Computed values

| crystal | space group | functional | remark | result |
|---|---|---|---|---|
| Cs4OsO4 | I4/m, tetragonal | HSE06 hybrid DFT | - | magnitude of the largest Os magnetic moment within atomic spheres 0.86 μB; magnitude of the largest O magnetic moment within atomic spheres 0.13 μB |
| AgZnCoF6 | Cc | HSE06 hybrid DFT | - | magnitude of the largest Co magnetic moment within atomic spheres 3.20 μB; magnitude of the largest F magnetic moment within atomic spheres 0.10 μB |
| Tl2ZnVF6 | Fm-3m, cubic | HSE06 hybrid DFT | - | magnitude of the largest V magnetic moment within atomic spheres 2.30 μB |
| NaCoF6 | R-3m, rhombohedral | HSE06 hybrid DFT | - | magnitude of the largest Co magnetic moment within atomic spheres 1.65 μB |
| rhodium monohydride | Fm-3m, cubic | HSE06 hybrid DFT | - | magnitude of the largest Rh magnetic moment within atomic spheres 0.85 μB |
| CdInCrO4 | Imma, orthorhombic | HSE06 hybrid DFT | - | magnitude of the largest Cr magnetic moment within atomic spheres 2.51 μB |
| colquiriite-type LiCaCrF6 | - | HSE06 hybrid DFT | - | magnitude of the largest Cr magnetic moment within atomic spheres 2.43 μB |
| SrLaO2(O2) | Cm, monoclinic | HSE06 hybrid DFT | - | magnitude of the largest O magnetic moment within atomic spheres 0.32 μB |
| Ag6ScF12 | R-3 | HSE06 hybrid DFT | - | magnitude of the largest Ag magnetic moment within atomic spheres 0.33 μB; magnitude of the largest F magnetic moment within atomic spheres 0.13 μB |
| Cr3BO6 | Pnma | HSE06 hybrid DFT | - | magnitude of the largest Cr magnetic moment within atomic spheres 2.37 μB |
| K2NbBr2Cl4 | C2/m, monoclinic | HSE06 hybrid DFT | - | magnitude of the largest Nb magnetic moment within atomic spheres 0.64 μB |
| LiFe2Br8 | P-1, triclinic | HSE06 hybrid DFT | - | magnitude of the largest Fe magnetic moment within atomic spheres 3.88 μB; magnitude of the largest Br magnetic moment within atomic spheres 0.18 μB |
| K3TiF6 | P-1 | HSE06 hybrid DFT | - | magnitude of the largest Ti magnetic moment within atomic spheres 0.71 μB |
| Rb3K3MnBr8 | R-3m, rhombohedral | HSE06 hybrid DFT | - | magnitude of the largest Mn magnetic moment within atomic spheres 4.61 μB |
| Ag5Zn2F12 | C2/m, monoclinic | HSE06 hybrid DFT | - | magnitude of the largest Ag magnetic moment within atomic spheres 0.60 μB |
| Pr4V5Si4O22 | P-1 | HSE06 hybrid DFT | 4f moments left out | magnitude of the largest V magnetic moment within atomic spheres 1.53 μB |
| Gd3YFe4O12 | Pm | HSE06 hybrid DFT | - | magnitude of the largest Gd magnetic moment within atomic spheres 6.87 μB; magnitude of the largest Fe magnetic moment within atomic spheres 3.99 μB |
| iron oxybromide | Pmmn, orthorhombic | HSE06 hybrid DFT | - | magnitude of the largest Fe magnetic moment within atomic spheres 3.91 μB; magnitude of the largest Br magnetic moment within atomic spheres 0.19 μB; magnitude of the largest O magnetic moment within atomic spheres 0.18 μB |
| Mg3Ni5O8 | R-3m, rhombohedral | HSE06 hybrid DFT | - | magnitude of the largest Ni magnetic moment within atomic spheres 1.71 μB; magnitude of the largest O magnetic moment within atomic spheres 0.13 μB |
| Mn6O7F5 | P1, triclinic | HSE06 hybrid DFT | - | magnitude of the largest Mn magnetic moment within atomic spheres 3.34 μB; magnitude of the largest F magnetic moment within atomic spheres 0.10 μB |
| Ba4La2Cu6O13 | Fmmm, orthorhombic | HSE06 hybrid DFT | - | magnitude of the largest Cu magnetic moment within atomic spheres 0.68 μB |
| In2VO5 | Pna21, orthorhombic | HSE06 hybrid DFT | - | magnitude of the largest V magnetic moment within atomic spheres 0.74 μB |
| LaCuON | P4/nmm | HSE06 hybrid DFT | - | magnitude of the largest Cu magnetic moment within atomic spheres 0.47 μB; magnitude of the largest N magnetic moment within atomic spheres 0.45 μB |
| Ag2AuF3 | C2/m, monoclinic | HSE06 hybrid DFT | - | magnitude of the largest Ag magnetic moment within atomic spheres 0.45 μB; magnitude of the largest F magnetic moment within atomic spheres 0.13 μB |
| Sr4SbAsN | Cmcm, orthorhombic | HSE06 hybrid DFT | - | magnitude of the largest N magnetic moment within atomic spheres 0.43 μB |
| LiMnAsO4 | Pnma | HSE06 hybrid DFT | - | magnitude of the largest Mn magnetic moment within atomic spheres 4.25 μB |
| inverse spinel copper(II) gallate | Imma, orthorhombic | HSE06 hybrid DFT | - | magnitude of the largest Cu magnetic moment within atomic spheres 0.76 μB; magnitude of the largest O magnetic moment within atomic spheres 0.11 μB |
| Ni2GeS3 | Cc | HSE06 hybrid DFT | - | magnitude of the largest Ni magnetic moment within atomic spheres 0.90 μB |
| NaScVF6 | P42nm | HSE06 hybrid DFT | - | magnitude of the largest V magnetic moment within atomic spheres 2.29 μB |
| K2Co3AcF12 | R-3, rhombohedral | HSE06 hybrid DFT | - | magnitude of the largest Co magnetic moment within atomic spheres 2.86 μB |
| LiAc3Fe2O9 | P-3m1, trigonal | HSE06 hybrid DFT | - | magnitude of the largest Fe magnetic moment within atomic spheres 3.40 μB |
| silver manganese phosphate | P-1, triclinic | HSE06 hybrid DFT | - | magnitude of the largest Mn magnetic moment within atomic spheres 4.20 μB |